Calculated properties

Calculations on Sn2 Zn1 (I4/mcm, #140) with r2SCAN, with independent particles yield a film k at 365 nm of 4.32 and a film refractive index at 365 nm of 0.64. With r2SCAN meta-GGA, we obtain for Cu3 Ga3 Se8 Si1 (P-4, #81) a highest principal lattice thermal conductivity (LTC) at 300 K from an r2SCAN phonon BTE calculation of 6.50 W/mK.